Calculated properties

- WMoSe4 (Pmmn), sheet, 2 monolayers: HSE06@PBE ionization potential 5.22 eV
- Li2CaSiO4 (I-42m), (100) surface, 5.0 Å film: PBEsol ionization potential 6.62 eV